Relaxed structures from a DFT study of Cu on Zn's site next to S on O's site in ZnO (P63mc)

They can include metastable forms and reference structures, such as a clean host or a free molecule. Learned potentials proposed many of the starting structures, and made any amorphous part.

A periodic cell (CuO149SZn149, charge +2, net moment 1 μB), relaxed in HSE06:
300
Lattice="16.2469 0 0 -8.1234 14.0702 0 0 0 15.663" pbc="T T T"
Zn 0.003 1.72 0.012
Zn 1.582 4.485 0.027
Zn 4.868 4.674 -0.001
Zn 11.39 4.678 0.013
Zn -1.558 4.444 0.117
Zn 3.5 7.677 0.103
Zn -3.6 7.737 0.151
Cu -0.158 8.269 0.552
O -0.001 1.845 1.992
O 3.236 1.879 1.968
O 6.492 1.884 1.974
O 9.751 1.882 1.976
O 13.002 1.869 1.975
O 1.602 4.687 1.973
O 4.858 4.693 1.977
O 8.121 4.694 1.975
O 11.381 4.69 1.99
O -3.239 7.502 2.004
O 3.22 7.5 1.984
O 6.482 7.494 1.968
O 9.759 7.494 1.97
O -4.858 10.299 1.972
O -1.608 10.322 1.981
O 1.601 10.321 1.985
O 4.853 10.299 1.97
O 8.121 10.297 1.974
O -6.5 13.108 1.975
O -3.26 13.137 1.973
O -0.002 13.142 1.972
O 3.254 13.133 1.973
O 6.495 13.109 1.977
O -1.626 4.652 2.052
O -0.021 7.568 2.234
Zn 1.633 0.91 2.612
Zn 4.869 0.949 2.602
Zn 11.369 0.939 2.607
Zn 14.612 0.91 2.615
Zn 8.121 0.955 2.603
Zn 3.249 3.741 2.616
Zn 6.496 3.755 2.605
Zn 9.74 3.752 2.611
Zn 4.881 6.549 2.635
Zn 8.118 6.565 2.61
Zn 3.232 9.403 2.644
Zn 6.492 9.373 2.606
Zn 9.748 9.373 2.609
Zn -4.874 12.187 2.612
Zn -1.631 12.235 2.61
Zn 1.627 12.23 2.609
Zn 4.869 12.184 2.61
Zn 8.121 12.176 2.608
Zn 0.011 3.698 2.664
Zn 12.969 3.718 2.653
Zn -1.648 6.517 2.679
Zn 1.624 6.535 2.652
Zn 11.347 6.541 2.656
Zn -3.235 9.411 2.66
Zn 0.002 9.529 2.826
O 1.627 0.925 4.589
O 4.873 0.942 4.581
O 8.122 0.943 4.584
O 11.37 0.939 4.586
O 14.616 0.925 4.593
O 0.002 3.738 4.624
O 12.989 3.743 4.621
O 3.246 3.752 4.588
O 6.495 3.759 4.585
O 9.746 3.757 4.59
O -1.637 6.556 4.644
O 1.624 6.559 4.621
O 4.866 6.568 4.598
O 8.121 6.569 4.587
O 11.373 6.567 4.615
O -3.246 9.38 4.617
O 3.242 9.379 4.605
O 6.493 9.373 4.585
O 9.749 9.373 4.587
O -4.871 12.184 4.588
O -1.627 12.2 4.586
O 1.623 12.199 4.587
O 4.868 12.184 4.589
O 8.122 12.182 4.587
O -0.002 9.414 4.736
Zn -0.001 1.845 5.225
Zn 3.247 1.87 5.215
Zn 6.497 1.88 5.211
Zn 9.747 1.879 5.216
Zn 12.995 1.859 5.23
Zn -1.631 4.668 5.248
Zn 1.629 4.677 5.242
Zn 4.873 4.686 5.223
Zn 8.12 4.691 5.219
Zn 11.363 4.684 5.242
Zn 3.251 7.506 5.243
Zn 6.499 7.503 5.227
Zn 9.738 7.504 5.234
Zn -4.888 10.318 5.233
Zn 4.882 10.315 5.229
Zn 8.12 10.309 5.217
Zn -6.501 13.119 5.217
Zn -3.257 13.142 5.217
Zn -0.001 13.144 5.219
Zn 3.253 13.139 5.219
Zn 6.497 13.117 5.218
Zn -3.259 7.506 5.26
Zn -0.004 7.494 5.254
Zn -1.662 10.357 5.282
Zn 1.661 10.355 5.279
O -0.001 1.857 7.202
O 3.248 1.871 7.193
O 6.498 1.88 7.193
O 9.751 1.88 7.198
O 12.999 1.87 7.207
O -1.626 4.683 7.225
O 1.629 4.68 7.216
O 4.876 4.692 7.201
O 8.124 4.693 7.201
O 11.371 4.692 7.218
O -3.255 7.509 7.236
O 0.001 7.505 7.24
O 3.257 7.509 7.218
O 6.5 7.502 7.207
O 9.746 7.503 7.213
O -4.88 10.316 7.211
O -1.645 10.338 7.243
O 1.646 10.337 7.241
O 4.877 10.315 7.208
O 8.123 10.31 7.198
O -6.5 13.121 7.197
O -3.253 13.137 7.197
O 0 13.14 7.199
O 3.253 13.138 7.2
O 6.498 13.121 7.198
Zn 1.629 0.925 7.82
Zn 4.876 0.943 7.82
Zn 8.124 0.949 7.82
Zn 11.371 0.941 7.829
Zn 14.619 0.923 7.826
Zn 0.002 3.729 7.813
Zn 3.261 3.739 7.821
Zn 12.989 3.74 7.831
Zn 6.502 3.752 7.822
Zn 9.744 3.751 7.831
Zn -1.633 6.558 7.831
Zn 1.64 6.556 7.819
Zn 4.881 6.562 7.834
Zn 8.122 6.563 7.834
Zn 11.363 6.562 7.843
Zn 0.001 9.408 7.801
Zn 3.262 9.382 7.85
Zn 6.502 9.378 7.832
Zn 9.742 9.379 7.836
Zn -4.874 12.196 7.826
Zn -1.627 12.223 7.841
Zn 1.627 12.222 7.841
Zn 4.872 12.193 7.827
Zn 8.122 12.186 7.822
Zn -3.263 9.387 7.851
O 1.631 0.926 9.803
O 4.879 0.944 9.803
O 11.375 0.947 9.813
O 14.616 0.926 9.81
O 8.127 0.953 9.804
O 0.002 3.725 9.796
O 3.265 3.738 9.803
O 12.994 3.746 9.816
O 6.504 3.756 9.807
O 9.753 3.758 9.815
O 1.649 6.549 9.809
O -1.628 6.561 9.829
O 4.879 6.564 9.823
O 8.126 6.566 9.821
O 11.372 6.565 9.832
O -3.251 9.387 9.836
O 0.003 9.432 9.783
O 3.251 9.379 9.835
O 6.498 9.377 9.818
O 9.748 9.378 9.821
O -4.872 12.193 9.811
O -1.624 12.219 9.82
O 1.629 12.219 9.82
O 4.871 12.19 9.812
O 8.122 12.185 9.807
Zn 0.022 7.546 10.287
Zn 0.002 1.847 10.419
Zn 3.251 1.864 10.426
Zn 6.5 1.881 10.426
Zn 9.751 1.882 10.431
Zn 13.002 1.87 10.438
Zn -1.617 4.66 10.392
Zn 1.629 4.653 10.383
Zn 4.881 4.682 10.428
Zn 8.126 4.687 10.432
Zn 11.375 4.683 10.44
Zn -3.26 7.513 10.415
Zn 3.265 7.505 10.426
Zn 6.504 7.504 10.434
Zn 9.745 7.505 10.439
Zn -4.883 10.326 10.438
Zn -1.626 10.345 10.421
Zn 1.631 10.346 10.422
Zn 4.882 10.323 10.438
Zn 8.122 10.316 10.436
Zn -6.502 13.123 10.425
Zn -3.256 13.145 10.428
Zn 3.259 13.146 10.433
Zn 6.5 13.122 10.429
Zn 0.003 13.155 10.433
O 0.047 7.59 12.266
O 0 1.836 12.403
O 3.244 1.87 12.414
O 6.499 1.887 12.413
O 9.756 1.891 12.419
O 13.012 1.889 12.429
O 1.617 4.65 12.377
O -1.596 4.686 12.396
O 4.871 4.688 12.42
O 8.131 4.688 12.421
O 11.396 4.694 12.435
O -3.22 7.506 12.44
O 3.234 7.496 12.448
O 6.495 7.499 12.428
O 9.761 7.499 12.433
O -4.875 10.315 12.43
O -1.632 10.348 12.416
O 4.871 10.311 12.43
O 8.122 10.304 12.427
O 1.637 10.353 12.416
O -6.504 13.114 12.412
O -3.258 13.146 12.414
O 6.499 13.115 12.416
O 0.003 13.157 12.42
O 3.261 13.152 12.419
Zn 1.591 6.542 12.82
Zn -1.552 6.596 12.777
Zn 1.629 0.916 13.029
Zn 14.62 0.916 13.036
Zn 4.878 0.95 13.03
Zn 8.128 0.964 13.037
Zn 11.379 0.956 13.034
Zn 0.006 3.696 13.02
Zn 3.251 3.739 13.016
Zn 6.504 3.755 13.037
Zn 9.759 3.759 13.042
Zn 13.022 3.759 13.04
Zn 4.876 6.556 13.021
Zn 8.126 6.56 13.023
Zn 11.385 6.564 13.024
Zn -3.241 9.401 13.014
Zn 0.005 9.419 12.985
Zn 3.238 9.392 13.014
Zn 6.497 9.376 13.039
Zn 9.746 9.378 13.04
Zn -4.873 12.201 13.026
Zn -1.625 12.233 13.021
Zn 1.631 12.233 13.029
Zn 4.871 12.196 13.031
Zn 8.122 12.184 13.038
O 1.004 6.257 14.805
O 1.65 0.894 15.02
O 14.597 0.892 15.026
O 4.875 0.975 15.018
O 8.127 0.981 15.024
O 11.374 0.969 15.023
O 0.002 3.561 15.013
O 3.238 3.762 15.016
O 6.492 3.772 15.026
O 9.769 3.776 15.032
O 13.035 3.772 15.045
S -0.608 6.505 15.012
O 4.846 6.562 15.026
O 8.114 6.553 15.017
O 11.385 6.568 15.032
O -3.249 9.422 15.028
O 3.222 9.403 15.025
O 6.481 9.364 15.034
O 9.754 9.365 15.037
O -0.017 9.599 14.972
O -4.867 12.208 15.018
O 4.859 12.195 15.022
O 8.12 12.17 15.029
O -1.642 12.287 15.014
O 1.634 12.265 15.022
Zn 3.246 1.866 15.646
Zn 0.002 13.188 15.648
Zn 6.499 1.897 15.652
Zn 9.752 1.898 15.655
Zn 13 1.86 15.654
Zn 8.127 4.677 15.655
Zn 6.519 7.491 15.651
Zn 9.698 7.492 15.652
Zn 8.114 10.301 15.654
Zn -4.921 10.376 15.655
Zn 1.66 10.436 15.658
Zn 4.892 10.353 15.652
Zn -1.691 10.47 15.651
Zn -6.505 13.103 15.656
Zn 6.493 13.097 15.657
Zn -3.274 13.189 15.652
Zn 3.266 13.176 15.652

A periodic cell (CuO149SZn149, charge +1, net moment 2 μB), relaxed in HSE06:
300
Lattice="16.2469 0 0 -8.1234 14.0702 0 0 0 15.663" pbc="T T T"
O 0.005 1.876 1.981
O 3.254 1.878 1.983
O 6.501 1.885 1.981
O 9.768 1.889 2.009
O 13.012 1.877 1.975
O -1.631 4.687 1.985
O 1.619 4.689 1.978
O 4.866 4.693 1.981
O 8.101 4.71 1.964
O 11.381 4.703 1.975
O -3.247 7.51 1.981
O -0.005 7.501 1.978
O 3.242 7.501 1.977
O 6.489 7.508 1.977
O 9.746 7.51 1.98
O -4.872 10.323 1.98
O -1.621 10.323 1.983
O 1.622 10.312 1.981
O 4.872 10.31 1.977
O 8.125 10.32 1.979
O -6.494 13.133 1.98
O -3.243 13.137 1.984
O 0.008 13.131 1.981
O 3.254 13.104 1.964
O 6.502 13.129 1.98
Zn 8.115 0.934 2.523
Zn 11.415 0.899 2.517
Zn 9.735 3.809 2.517
Zn 1.63 0.937 2.6
Zn 4.872 0.94 2.602
Zn 14.638 0.931 2.599
Zn -0.002 3.752 2.602
Zn 3.241 3.755 2.602
Zn 6.487 3.765 2.601
Zn 12.996 3.752 2.602
Zn -1.627 6.566 2.602
Zn 1.62 6.564 2.602
Zn 4.867 6.57 2.602
Zn 8.115 6.587 2.599
Zn 11.374 6.585 2.599
Zn -3.248 9.386 2.6
Zn -0.002 9.373 2.602
Zn 3.248 9.373 2.602
Zn 6.501 9.382 2.598
Zn 9.75 9.388 2.602
Zn -4.871 12.197 2.603
Zn -1.625 12.193 2.602
Zn 1.629 12.179 2.601
Zn 4.888 12.178 2.599
Zn 8.131 12.193 2.602
O 11.367 0.873 4.542
O 9.689 3.781 4.542
O 1.633 0.938 4.585
O 4.907 0.945 4.591
O 14.617 0.929 4.588
O 8.199 0.983 4.555
O -0.017 3.747 4.589
O 12.957 3.73 4.597
O 3.243 3.751 4.588
O 6.495 3.757 4.592
O -1.638 6.555 4.589
O 1.616 6.562 4.587
O 4.869 6.566 4.588
O 8.119 6.585 4.586
O 11.362 6.567 4.588
O -3.246 9.389 4.585
O -0.005 9.376 4.588
O 3.246 9.377 4.588
O 6.505 9.384 4.583
O 9.754 9.388 4.589
O -4.861 12.202 4.591
O -1.603 12.22 4.591
O 1.627 12.19 4.592
O 4.888 12.182 4.585
O 8.133 12.196 4.589
Cu 9.834 1.926 4.824
Zn 0.007 1.872 5.206
Zn 3.258 1.876 5.206
Zn 6.509 1.898 5.222
Zn 13.012 1.861 5.222
Zn -1.642 4.681 5.212
Zn 1.613 4.686 5.211
Zn 4.857 4.695 5.217
Zn 8.077 4.733 5.23
Zn 11.366 4.711 5.222
Zn -3.251 7.513 5.206
Zn -0.01 7.497 5.211
Zn 3.239 7.499 5.212
Zn 6.485 7.515 5.209
Zn 9.743 7.52 5.216
Zn -4.87 10.326 5.213
Zn -1.621 10.327 5.206
Zn 1.62 10.302 5.217
Zn 4.876 10.302 5.209
Zn 8.126 10.32 5.212
Zn -6.491 13.133 5.213
Zn -3.243 13.137 5.218
Zn 0.023 13.131 5.222
Zn 3.263 13.072 5.23
Zn 6.509 13.121 5.216
S 9.761 1.884 7.07
O 0.022 1.881 7.19
O 3.232 1.884 7.19
O 6.432 1.878 7.2
O 13.072 1.866 7.2
O -1.635 4.685 7.196
O 1.617 4.691 7.195
O 4.867 4.691 7.201
O 8.076 4.768 7.209
O 11.401 4.761 7.2
O -3.235 7.522 7.19
O -0.004 7.499 7.195
O 3.24 7.499 7.196
O 6.475 7.521 7.193
O 9.745 7.52 7.204
O -4.872 10.322 7.199
O -1.627 10.301 7.19
O 1.621 10.313 7.201
O 4.876 10.29 7.193
O 8.124 10.319 7.199
O -6.495 13.133 7.199
O -3.253 13.131 7.205
O -0.033 13.074 7.2
O 3.293 13.053 7.209
O 6.51 13.123 7.204
Zn 1.628 0.936 7.828
Zn 4.815 0.931 7.837
Zn 14.69 0.923 7.838
Zn -0.004 3.755 7.821
Zn 3.239 3.757 7.823
Zn 6.486 3.759 7.838
Zn 12.993 3.75 7.83
Zn -1.625 6.562 7.821
Zn 1.618 6.563 7.823
Zn 4.863 6.568 7.824
Zn 8.096 6.64 7.843
Zn 11.393 6.633 7.838
Zn -3.25 9.385 7.828
Zn -0.002 9.37 7.823
Zn 3.245 9.371 7.824
Zn 6.503 9.383 7.831
Zn 9.75 9.397 7.829
Zn -1.661 12.148 7.837
Zn 4.924 12.135 7.843
Zn -4.879 12.192 7.83
Zn 1.624 12.181 7.838
Zn 8.139 12.189 7.829
Zn 7.906 0.813 7.903
Zn 11.603 0.793 7.903
Zn 9.737 4.025 7.903
O 1.626 0.937 9.812
O 4.87 0.938 9.819
O 8.103 0.927 9.845
O 11.394 0.923 9.843
O 14.628 0.935 9.819
O -0.004 3.75 9.807
O 12.99 3.748 9.814
O 3.246 3.751 9.809
O 6.499 3.752 9.82
O 9.745 3.78 9.843
O -1.629 6.565 9.807
O 1.621 6.565 9.809
O 4.872 6.567 9.81
O 8.121 6.576 9.824
O 11.373 6.574 9.819
O -3.25 9.383 9.812
O -0.003 9.379 9.809
O 3.249 9.379 9.81
O 6.501 9.382 9.814
O 9.75 9.385 9.813
O -4.873 12.196 9.813
O -1.627 12.192 9.819
O 1.624 12.196 9.82
O 4.881 12.189 9.824
O 8.128 12.194 9.813
Zn 0.008 1.879 10.443
Zn 3.243 1.88 10.444
Zn 9.749 1.878 10.428
Zn -1.623 4.692 10.433
Zn 1.62 4.69 10.434
Zn 4.863 4.694 10.436
Zn -3.243 7.511 10.443
Zn -0.003 7.501 10.434
Zn 3.244 7.502 10.434
Zn 6.488 7.51 10.445
Zn 9.748 7.515 10.446
Zn -4.873 10.321 10.441
Zn -1.625 10.312 10.444
Zn 1.622 10.308 10.436
Zn 4.873 10.307 10.445
Zn 8.125 10.32 10.441
Zn -6.496 13.133 10.441
Zn -3.253 13.131 10.446
Zn 6.507 13.128 10.446
Zn 6.476 1.887 10.469
Zn 13.021 1.885 10.466
Zn 8.1 4.709 10.468
Zn 11.391 4.707 10.466
Zn -0.003 13.109 10.469
Zn 3.253 13.104 10.468
O 0.002 1.877 12.426
O 3.25 1.878 12.426
O 6.498 1.878 12.445
O 9.75 1.878 12.417
O 13 1.877 12.442
O -1.626 4.69 12.418
O 1.622 4.689 12.419
O 4.87 4.692 12.42
O 8.12 4.694 12.444
O 11.374 4.693 12.442
O -3.248 7.506 12.426
O -0.003 7.503 12.419
O 3.246 7.503 12.419
O 6.494 7.506 12.426
O 9.749 7.508 12.428
O -4.872 10.32 12.425
O -1.624 10.319 12.426
O 1.623 10.315 12.42
O 4.872 10.315 12.426
O 8.124 10.319 12.425
O -6.497 13.134 12.425
O -3.248 13.134 12.428
O 0.001 13.132 12.445
O 3.25 13.129 12.444
O 6.502 13.132 12.428
Zn 0 3.754 13.047
Zn 3.245 3.755 13.048
Zn -1.624 6.566 13.047
Zn 1.622 6.565 13.043
Zn 4.868 6.568 13.047
Zn -0.001 9.376 13.048
Zn 3.247 9.376 13.047
Zn 6.5 9.382 13.05
Zn 9.749 9.386 13.05
Zn 8.129 12.194 13.05
Zn 1.626 0.938 13.051
Zn 4.867 0.936 13.056
Zn 8.127 0.941 13.057
Zn 11.373 0.938 13.053
Zn 14.632 0.934 13.053
Zn 6.487 3.759 13.054
Zn 9.747 3.753 13.053
Zn 13.005 3.757 13.055
Zn 8.122 6.579 13.05
Zn 11.373 6.577 13.053
Zn -3.249 9.382 13.051
Zn -4.875 12.195 13.05
Zn -1.631 12.191 13.056
Zn 1.624 12.182 13.054
Zn 4.884 12.187 13.05
O 1.627 0.939 15.035
O 4.874 0.938 15.04
O 11.375 0.936 15.047
O 14.629 0.935 15.037
O -0.003 3.752 15.033
O 3.246 3.753 15.033
O 6.49 3.756 15.037
O 9.747 3.756 15.047
O 13 3.754 15.039
O -1.627 6.565 15.033
O 1.622 6.565 15.029
O 4.871 6.567 15.032
O 8.122 6.577 15.033
O 11.373 6.575 15.037
O -3.248 9.383 15.035
O -0.002 9.378 15.033
O 3.248 9.378 15.032
O 6.501 9.382 15.033
O 9.75 9.385 15.034
O -4.871 12.197 15.035
O -1.625 12.195 15.04
O 1.623 12.186 15.037
O 4.883 12.189 15.033
O 8.128 12.195 15.034
O 8.129 0.942 15.052
Zn 6.491 1.883 15.648
Zn 13.012 1.879 15.644
Zn 8.11 4.705 15.636
Zn 11.381 4.702 15.644
Zn 0.001 13.123 15.648
Zn 3.254 13.114 15.636
Zn 0.006 1.878 15.657
Zn 3.248 1.879 15.658
Zn 9.756 1.881 15.653
Zn -1.621 4.693 15.661
Zn 1.621 4.692 15.655
Zn 4.864 4.696 15.659
Zn -3.246 7.509 15.657
Zn -0.001 7.502 15.655
Zn 3.245 7.502 15.654
Zn 6.492 7.508 15.655
Zn 9.747 7.513 15.657
Zn -4.873 10.322 15.657
Zn -1.623 10.316 15.658
Zn 1.624 10.308 15.659
Zn 4.874 10.311 15.655
Zn 8.125 10.32 15.656
Zn -6.496 13.133 15.657
Zn -3.251 13.132 15.661
Zn 6.505 13.128 15.657

A periodic cell (CuO149SZn149, net moment 1 μB), relaxed in HSE06:
300
Lattice="16.2469 0 0 -8.1234 14.0702 0 0 0 15.663" pbc="T T T"
Zn 0.004 1.877 -0.001
Zn -1.624 4.691 0.005
Zn 4.868 4.692 -0.001
Zn -3.247 7.508 -0.001
Zn 9.747 7.51 0
Zn -4.872 10.322 -0.001
Zn 1.623 10.313 -0.001
Zn 8.124 10.319 0
Zn -6.495 13.133 -0.001
Zn 6.503 13.129 0
O 6.486 1.89 1.95
O 0.005 13.116 1.95
O 0.004 1.876 1.983
O 3.25 1.878 1.98
O 9.764 1.886 1.994
O 13.013 1.878 1.964
O -1.632 4.686 1.99
O 1.618 4.689 1.982
O 4.865 4.693 1.982
O 8.095 4.71 1.951
O 11.381 4.704 1.964
O -3.248 7.509 1.983
O -0.005 7.5 1.982
O 3.243 7.501 1.982
O 6.49 7.507 1.981
O 9.745 7.508 1.984
O -4.873 10.322 1.983
O -1.623 10.319 1.98
O 1.622 10.31 1.982
O 4.872 10.31 1.981
O 8.124 10.319 1.984
O -6.496 13.132 1.983
O -3.244 13.136 1.981
O 3.252 13.099 1.951
O 6.5 13.129 1.984
Zn 11.405 0.899 2.53
Zn 9.73 3.801 2.53
Zn 1.629 0.938 2.605
Zn 4.879 0.943 2.607
Zn 8.1 0.925 2.553
Zn 14.63 0.935 2.606
Zn 12.988 3.747 2.608
Zn -0.005 3.751 2.609
Zn 3.244 3.752 2.607
Zn 6.491 3.753 2.605
Zn -1.629 6.564 2.609
Zn 1.62 6.564 2.607
Zn 4.868 6.566 2.608
Zn 8.115 6.576 2.607
Zn 11.373 6.575 2.606
Zn -3.248 9.385 2.605
Zn -0.003 9.376 2.607
Zn 3.246 9.376 2.608
Zn 6.499 9.381 2.605
Zn 9.75 9.384 2.609
Zn -4.868 12.199 2.608
Zn -1.618 12.197 2.607
Zn 1.621 12.188 2.605
Zn 4.878 12.183 2.607
Zn 8.127 12.195 2.609
O 8.099 0.925 4.499
O 11.431 0.85 4.518
O 9.7 3.847 4.518
O 1.629 0.938 4.589
O 4.877 0.944 4.589
O 14.632 0.93 4.59
O 12.963 3.733 4.6
O -0.015 3.751 4.594
O 3.238 3.754 4.591
O 6.488 3.755 4.591
O -1.634 6.555 4.594
O 1.617 6.562 4.591
O 4.866 6.565 4.594
O 8.113 6.587 4.59
O 11.37 6.579 4.59
O -3.248 9.385 4.589
O -0.004 9.37 4.591
O 3.244 9.375 4.594
O 6.502 9.383 4.589
O 9.751 9.387 4.594
O -4.868 12.199 4.593
O -1.619 12.195 4.589
O 1.622 12.184 4.591
O 4.887 12.176 4.59
O 8.13 12.194 4.594
Cu 9.922 1.977 4.852
Zn 0.006 1.874 5.212
Zn 3.256 1.877 5.21
Zn 6.539 1.866 5.199
Zn 13.001 1.851 5.223
Zn -1.647 4.678 5.217
Zn 1.613 4.687 5.216
Zn 4.864 4.686 5.218
Zn 8.088 4.714 5.23
Zn 11.352 4.707 5.223
Zn -3.249 7.511 5.212
Zn -0.009 7.496 5.216
Zn 3.24 7.499 5.217
Zn 6.486 7.511 5.214
Zn 9.743 7.511 5.217
Zn -4.87 10.324 5.214
Zn -1.621 10.324 5.21
Zn 1.616 10.312 5.218
Zn 4.873 10.305 5.214
Zn 8.124 10.319 5.215
Zn -6.492 13.134 5.214
Zn -3.238 13.14 5.21
Zn 3.251 13.091 5.23
Zn 6.502 13.125 5.217
Zn 0.01 13.173 5.199
S 9.791 1.902 7.07
O 0.028 1.882 7.197
O 3.232 1.885 7.196
O 6.432 1.878 7.195
O 13.088 1.867 7.207
O -1.63 4.688 7.203
O 1.619 4.693 7.202
O 4.868 4.693 7.205
O 8.082 4.771 7.215
O 11.409 4.774 7.207
O -3.23 7.526 7.197
O -0.001 7.499 7.202
O 3.242 7.5 7.202
O 6.476 7.523 7.199
O 9.747 7.524 7.207
O -4.872 10.322 7.202
O -1.626 10.3 7.196
O 1.623 10.313 7.205
O 4.879 10.29 7.199
O 8.125 10.319 7.203
O -6.494 13.133 7.202
O -3.256 13.129 7.201
O -0.032 13.074 7.195
O 3.298 13.057 7.215
O 6.515 13.122 7.207
Zn 1.632 0.935 7.831
Zn 4.829 0.933 7.826
Zn 14.69 0.923 7.84
Zn 12.987 3.747 7.825
Zn -0.004 3.755 7.824
Zn 3.244 3.757 7.823
Zn 6.498 3.752 7.824
Zn -1.625 6.563 7.824
Zn 1.621 6.564 7.827
Zn 4.866 6.566 7.825
Zn 8.101 6.633 7.842
Zn 11.393 6.633 7.84
Zn -3.249 9.389 7.831
Zn 0.001 9.374 7.823
Zn 3.245 9.374 7.825
Zn 6.504 9.384 7.834
Zn 9.751 9.397 7.831
Zn 4.92 12.143 7.842
Zn -4.876 12.194 7.827
Zn -1.652 12.159 7.826
Zn 1.623 12.195 7.824
Zn 8.139 12.19 7.831
Zn 7.953 0.841 7.867
Zn 11.581 0.816 7.908
Zn 9.746 3.994 7.907
O 1.628 0.936 9.817
O 4.869 0.938 9.815
O 8.104 0.927 9.837
O 14.638 0.935 9.825
O 0 3.751 9.812
O 3.246 3.753 9.811
O 6.499 3.756 9.816
O 12.996 3.752 9.816
O -1.626 6.567 9.812
O 1.623 6.566 9.814
O 4.873 6.57 9.813
O 8.121 6.583 9.826
O 11.377 6.582 9.825
O -3.249 9.385 9.817
O -0.001 9.378 9.811
O 3.251 9.378 9.813
O 6.503 9.384 9.819
O 9.751 9.388 9.817
O -4.873 12.195 9.814
O -1.627 12.191 9.815
O 1.627 12.193 9.816
O 4.887 12.184 9.826
O 8.131 12.194 9.817
O 11.412 0.917 9.867
O 9.749 3.798 9.867
Zn 0.012 1.88 10.446
Zn 3.248 1.88 10.441
Zn 6.485 1.884 10.45
Zn 9.756 1.881 10.397
Zn -1.622 4.692 10.434
Zn 1.623 4.691 10.437
Zn 4.868 4.693 10.431
Zn -3.24 7.513 10.446
Zn -0.001 7.503 10.437
Zn 3.246 7.503 10.438
Zn 6.489 7.511 10.446
Zn 9.749 7.515 10.447
Zn -4.872 10.323 10.443
Zn -1.622 10.316 10.441
Zn 1.624 10.312 10.431
Zn 4.875 10.308 10.446
Zn 8.126 10.32 10.445
Zn -6.494 13.133 10.443
Zn -3.249 13.133 10.437
Zn 0 13.117 10.45
Zn 6.508 13.129 10.447
Zn 13.027 1.886 10.465
Zn 8.102 4.711 10.463
Zn 11.395 4.711 10.465
Zn 3.256 13.104 10.463
O 0.005 1.878 12.429
O 3.249 1.879 12.424
O 6.497 1.879 12.431
O 9.752 1.879 12.4
O 13.007 1.879 12.445
O -1.621 4.693 12.42
O 1.623 4.691 12.423
O 4.868 4.694 12.417
O 8.118 4.698 12.443
O 11.38 4.698 12.445
O -3.245 7.508 12.429
O -0.001 7.503 12.423
O 3.247 7.503 12.423
O 6.494 7.507 12.429
O 9.749 7.511 12.43
O -4.872 10.321 12.428
O -1.623 10.318 12.424
O 1.624 10.312 12.417
O 4.874 10.313 12.429
O 8.124 10.319 12.429
O -6.496 13.134 12.428
O -3.25 13.133 12.421
O 0.001 13.13 12.431
O 3.253 13.125 12.443
O 6.505 13.131 12.43
Zn 4.871 0.936 13.046
Zn 8.131 0.943 13.036
Zn 11.371 0.94 13.039
Zn 9.748 3.75 13.039
Zn 3.247 3.754 13.049
Zn 6.488 3.757 13.045
Zn 1.623 6.566 13.048
Zn 0 9.378 13.049
Zn -1.628 12.193 13.046
Zn 1.623 12.184 13.045
Zn 1.629 0.939 13.053
Zn 14.633 0.934 13.055
Zn 0 3.755 13.052
Zn 13.007 3.758 13.055
Zn -1.623 6.566 13.052
Zn 4.87 6.567 13.05
Zn 8.123 6.578 13.051
Zn 11.374 6.578 13.055
Zn -3.247 9.384 13.053
Zn 3.247 9.377 13.05
Zn 6.5 9.382 13.055
Zn 9.751 9.386 13.055
Zn -4.872 12.196 13.052
Zn 4.884 12.188 13.051
Zn 8.129 12.194 13.055
O 1.627 0.938 15.037
O 4.87 0.936 15.028
O 8.129 0.942 15.027
O 11.373 0.936 15.033
O 14.63 0.934 15.037
O -0.003 3.753 15.037
O 3.246 3.753 15.033
O 6.488 3.758 15.024
O 9.746 3.754 15.033
O 13.002 3.755 15.036
O -1.626 6.565 15.037
O 1.622 6.565 15.034
O 4.871 6.567 15.034
O 8.122 6.579 15.033
O 11.372 6.576 15.037
O -3.249 9.383 15.037
O -0.001 9.378 15.033
O 3.248 9.378 15.034
O 6.5 9.382 15.038
O 9.75 9.385 15.038
O -4.872 12.196 15.036
O -1.629 12.193 15.028
O 1.624 12.183 15.024
O 4.884 12.188 15.033
O 8.128 12.194 15.038
Zn 6.494 1.88 15.635
Zn 13.006 1.877 15.642
Zn 8.111 4.699 15.631
Zn 11.377 4.698 15.642
Zn 0.001 13.127 15.635
Zn 3.25 13.118 15.631
Zn 3.252 1.878 15.66
Zn 9.751 1.878 15.655
Zn 1.623 4.69 15.66
Zn -0.002 7.503 15.66
Zn 3.246 7.503 15.66
Zn 6.493 7.506 15.661
Zn -1.623 10.32 15.66
Zn 4.872 10.314 15.661
Zn -3.248 13.134 15.661
